First-principles data

CaCoB14 in Imma
functional: r2SCAN shifted to the HSE06 gap
static index of refraction (electronic only): 3.34
optical dielectric constant: 11.1
refractive index at a wavelength of 589 nm: 4.53
long-wavelength Δn: 0.143
optical birefringence at 589 nm: 0.919
direct absorption onset at α = 1 μm⁻¹: 1.70 eV

MgV2O4 in P-1
functional: r2SCAN+U shifted to the HSE06 gap
static index of refraction (electronic only): 2.06
optical dielectric constant: 4.25
refractive index at a wavelength of 589 nm: 2.16
long-wavelength Δn: 0.336
optical birefringence at 589 nm: 0.465
direct absorption onset at α = 1 μm⁻¹: 2.84 eV

PaSnCl6 in R-3
functional: r2SCAN+rVV10 shifted to the HSE06 gap
static index of refraction (electronic only): 1.88
optical dielectric constant: 3.54
refractive index at a wavelength of 589 nm: 1.92
long-wavelength Δn: 0.009
optical birefringence at 589 nm: 0.011
constringence: 29

K3Y2UTe6 in C2/m
functional: r2SCAN+rVV10 shifted to the HSE06 gap
static index of refraction (electronic only): 2.45
optical dielectric constant: 5.99
refractive index at a wavelength of 589 nm: 2.39
long-wavelength Δn: 0.214
optical birefringence at 589 nm: 0.012
direct absorption onset at α = 1 μm⁻¹: 1.41 eV

HgBeTe2 in Cm
functional: r2SCAN+rVV10 shifted to the HSE06 gap
static index of refraction (electronic only): 3.00
optical dielectric constant: 9.02
refractive index at a wavelength of 589 nm: 3.58
long-wavelength Δn: 0.148
optical birefringence at 589 nm: 0.294
direct absorption onset at α = 1 μm⁻¹: 1.77 eV

K2TlPaS4 in P2/m
functional: r2SCAN+rVV10 shifted to the HSE06 gap
static index of refraction (electronic only): 2.30
optical dielectric constant: 5.28
refractive index at a wavelength of 589 nm: 2.46
long-wavelength Δn: 0.307
optical birefringence at 589 nm: 0.416
direct absorption onset at α = 1 μm⁻¹: 2.67 eV

LaCrGeO5 in Pbam
functional: r2SCAN+U shifted to the HSE06 gap
static index of refraction (electronic only): 1.99
optical dielectric constant: 3.97
refractive index at a wavelength of 589 nm: 2.03
long-wavelength Δn: 0.055
optical birefringence at 589 nm: 0.060
constringence: 41

Cs2AgBiI6 in Fm-3m
functional: r2SCAN+rVV10 shifted to the HSE06 gap
static index of refraction (electronic only): 2.44
optical dielectric constant: 5.94
refractive index at a wavelength of 589 nm: 2.91
direct absorption onset at α = 1 μm⁻¹: 2.40 eV
computed absorption edge offset above E_g: 1.01 eV
direct absorption onset at α = 10 μm⁻¹: 2.50 eV